r2SCAN run on Cu [Fm-3m], Ag-F pair (Ag on Cu's site and F on Cu's site), 108-site supercell finished: Ag-F distance (in the most stable configuration found) = 2.82 Å